DFT results

Task: estimate the SG4 result for the point defect Ge_{C} (site 2 of 2) in monoclinic Zr5C4N (#12) (1 in 12).
Answer: density of states within about 0.4 eV of the Fermi level 0.213 states/eV per atom

Q: What does GGA-PBEsol give for tetragonal KReCl4F2 (#139)?
A: The density of states within about 0.4 eV of the Fermi level is 0.465 states/eV per atom, the spin polarisation near the Fermi level is 94.50 % and the largest spin moment on one atom is 1.405 μB.

Task: estimate the r2SCAN+D3(BJ)-ATM result for the point defect Na_{Mg} in tetragonal Mg2ZrO4 (#141) (1 in 8) (remark: doubtful: it includes the strain energy of another functional's geometry).
Answer: substitution energy 4.97 eV

Q: What does GGA-PBEsol give for monoclinic In2AlGaP2As2 (#3)?
A: The volume is 24.0 Å³/atom.

Task: estimate the GGA-PBEsol result for the point defect Mn_{Si} (6-fold site) in benitoite-type BaSi4O9 (1 in 8).
Answer: net spin moment of the cell 3 μB and largest spin moment on one atom 2.505 μB

Q: What does r²SCAN give for the orthorhombic Co2Ni2GeSi3 (110) surface (#42) (4.4 Å film)?
A: The net magnetic moment is 0.24 μB/atom.

Q: What does PET-OMat-S (machine-learned potential) give for the point defect In_{Sb} in tetragonal TiV5Sb2 (#115) (1 in 8)?
A: The substitution energy is 1.38 eV.

Task: estimate the DFT-LDA result for the (110) surface of rock-salt ScSe (Fm-3m) (9.5 Å film) (remark: doubtful: it includes the strain energy of another functional's geometry).
Answer: surface energy 1.07 J/m2